With DFT-r2SCAN, we obtain for TaV2Pt (Ama2) a N(E_F) including spin-orbit coupling of 0.85 per eV per atom and a cohesive energy E_c including the spin-orbit interaction of 5.97 eV per atom.
Calculations on Ba3Ga2Te6 (C2/c) with r²SCAN+rVV10 yield a computed band gap of 1.44 eV.